DFT (LDA) run on Nb-Ta-Mo compound NbTa2Mo3 (space group Amm2) finished: heat of formation = -0.11 eV/atom
DFT-r2SCAN run on cesium indium selenide (CsInSe2) (space group I-4m2) finished: heat of formation = -1.10 eV/atom
PET-OMat-S (machine-learned potential) run on KInS (space group P21/m), +1% biaxial strain in the (001) plane finished: energy relative to the unstrained structure = 0.455 meV atom⁻¹, mean in-plane stress (negative in compression) = 0.194 GPa
PET-MAD-S 1.6 (machine-learned potential) run on La3LuN2Se2F2 (space group Cm) finished: incompressibility = 67 GPa
LDA (VWN) run on Ca-Ni-Cu compound CaNiCu2 (space group R3m) finished: average DOS within approximately ±0.2 eV of the Fermi level = 0.453 states/eV per atom, avg. Fermi velocity v_F = 5.564 10⁵ m/s
DFT-r2SCAN run on CaWSe2O2 (space group I41) finished: hole eff. mass (directional harmonic avg.) = 1.214 m_0, highest Γ-point phonon frequency of the simulation cell = 865.0 cm^-1
DFT-HSE06 run on Fe-Co-Ni compound FeCoNi2 (space group P4/mmm), +1% isotropic strain within the (001) plane finished: lowest Γ-point phonon frequency excluding acoustic modes (imaginary reported as negative) = 196.8 cm^-1
DFT-PBEsol run on SrNiRuSiGe (space group C2221) finished: volume = 17.4 A^3/atom
r2SCAN-L run on Ti-Au-Ni-Al compound Ti2AuNi3Al2 (space group P-4m2) finished: average DOS within approximately ±0.2 eV of the Fermi level = 0.794 states/eV per atom
PET-MAD-S 1.6+D3(BJ) (machine-learned potential) run on ordered Hg0.2Mg0.8S (space group I-4m2) finished: volume = 23.0 A^3/atom
DFT (LDA) run on Fe-Ir compound FeIr3 (space group P4/mmm), +0.75% isotropic strain within the (001) plane finished: magnetic moment per atom = 0.00 μB/atom
r2SCAN+D3(BJ) run on P4Se4Br3Cl (space group Cm) finished: ρ = 3.900 g/cm3, mean nearest-neighbour distance = 2.353 Å, unit-cell parameter a = 26.54 Å, unit-cell edge length b = 3.534 Å, c = 6.669 Å, β (conventional cell) = 103.3 deg
DFT (LDA) run on filled β-cristobalite-type CsTaN2 (remark: doubtful) finished: hole eff. mass (directional harmonic avg.) = 0.472 m_0
PET-OMAD-S (machine-learned potential) run on V6Mo3W (space group Amm2) finished: arithmetic mean of the Voigt and Reuss shear moduli = 40.68 GPa, Hill-averaged Young's modulus = 114.5 GPa, highest Γ-point phonon frequency of the simulation cell = 278.9 cm^-1, E_mix (ref. V3W2 and V3Mo2, both I4/mmm) = 1.048 meV atom⁻¹, Poisson's ratio (Voigt–Reuss–Hill average) = 0.407, longitudinal acoustic velocity (polycrystalline average) = 5.281 km/s
OFR2 run on Zr-Nb-W-Pd compound ZrNbWPd (space group Immm), uniaxial ε_[010] = +2%, ε_⊥ = 0 finished: average DOS within approximately ±0.2 eV of the Fermi level = 0.861 states/eV per atom
DFT-HSE06 run on BaMgAg2V2O8 (space group P-3), +1.5% axial strain in the [1-100] direction finished: lowest Γ-point phonon frequency excluding acoustic modes (imaginary reported as negative) = 39.62 cm^-1